| Formula | Space group | Theory | Result |
|---|---|---|---|
| Fr$_2$ReCl$_6$ | Fm$\bar{3}$m | r²SCAN+rVV10 | average volume per atom 30.6 Å³ per atom |
| Y$_4$MgCu | F$\bar{4}$3m | r²SCAN | average net Bader charge per Y atom 0.96 e; average net Bader charge per Cu atom -2.43 e |
| CsAuO2 | Cmcm | r²SCAN | EFG tensor eigenvalue V$_{zz}$ for Cs 4.11 ×10²¹ V/m²; asymmetry parameter of the electric field gradient at Cs 0.13; Cs quadrupolar coupling magnitude 0.341 MHz; highest-frequency Cs NQR line 0.073 MHz; EFG tensor eigenvalue V$_{zz}$ for O -14.2 ×10²¹ V/m²; asymmetry parameter of the electric field gradient at O 0.37 |
| La$_2$Pd$_2$Al | Immm | r²SCAN | Pd quadrupolar coupling magnitude 252 MHz; highest-frequency Pd NQR line 75.2 MHz; EFG tensor eigenvalue V$_{zz}$ for Al -0.73 ×10²¹ V/m²; asymmetry parameter of the electric field gradient at Al 0.98; Al quadrupolar coupling magnitude 2.59 MHz; highest-frequency Al NQR line 0.688 MHz |